First-principles data

Within MACE-MPA-0 (machine-learned potential), Ni₂AuIn₃ (space group Cmmm) is found to have a bulk modulus of 88 GPa.

Within r2SCAN+rVV10, Ge₂As₂S₂Te₃ (space group R3m) is found to have a formation energy of -0.03 eV per atom.

LuZr₂N₃ (space group P3̄m1) was studied in r2SCAN meta-GGA (remark: without LO-TO splitting), where its highest zone-center phonon frequency equals 527 cm⁻¹.

Within r2SCAN+D3(BJ), HfH₂S₂ (space group C2/m) (remark: doubtful) is found to have a lattice constant c of 8.393 Å.

ordered CsCl₀.₂₅Br₀.₇₅ (space group Pm3̄m) was studied in DFT (PBEsol), where its lowest optical phonon at the zone centre (negative if imaginary) equals 24.80 cm⁻¹, its mean electronic relative permittivity equals 2.613, its long-wavelength refractive index (mean over directions) equals 1.617 and its birefringence (extraordinary less ordinary index) equals 0.000.

PbRu₂O₆ (space group P3̄1m) was studied in SevenNet-l3i5 (machine-learned potential), where its bulk modulus equals 73 GPa.

ordered CdSe₀.₁₂₅Te₀.₈₇₅ (space group P4̄m2) was studied in PET-OMat-S (machine-learned potential), where its elastic constant C44 equals 18.92 GPa, its Poisson's ratio (Hill average) equals 0.332, its longitudinal speed of sound in a polycrystal equals 3.119 km/s, its transverse speed of sound in a polycrystal equals 1.564 km/s and its elastic Debye temperature equals 158.9 K.

Within MACE-MPA-0 (machine-learned potential), TiMoZn₄ (space group P4/mmm) (remark: doubtful: it relaxed to a cell whose proportions differ from the given one's by over 8%) is found to have a shear modulus (Hill average) of 49.58 GPa, a Young's modulus (Hill average) of 131.8 GPa, an elastic constant C11 of 189.9 GPa, an elastic constant C12 of 113.2 GPa, an elastic constant C13 of 112.8 GPa and an elastic constant C33 of 132.6 GPa.

GeSb₂SeTe₃ (space group R3m) was studied in r2SCAN+rVV10 (remark: without LO-TO splitting), where its highest zone-center phonon frequency equals 191 cm⁻¹.

Within r2SCAN meta-GGA, InBN2 (space group P-4m2) (+1.5% biaxial strain in the (110) plane) (remark: doubtful: two programs disagree under PBEsol) is found to have a lattice thermal conductivity along the c axis at 300 K of 17.94 W/(m K).

SiBr3 (space group R-3) (at 1 GPa) was studied in HSE06+D3, where its change in volume equals -12.49 %.

Within r2SCAN+D4, Al₂Se₂S (space group Cm) (remark: doubtful) is found to have a mean electron effective mass of 0.38 electron masses.

In₄AlGaN₆ (space group Pm) was studied in HISS, where its calculated band gap equals 2.08 eV.

Within rVV10, Co₂CrSe₄ (space group P4̄2m) is found to have a bulk modulus of 31 GPa.

Within PBEsol+DMFT, CoO2 (space group R-3m) is found to have a largest lasting moment of a d shell in the paramagnet of 0.629 μB, a largest instantaneous moment of a d shell of 1.551 μB and a mass enhancement of the quasiparticles of 1.842.

Within rMGGAC, ordered KMg₀.₅Cd₀.₅Bi (space group P4̄m2) is found to have a calculated band gap of 0.84 eV.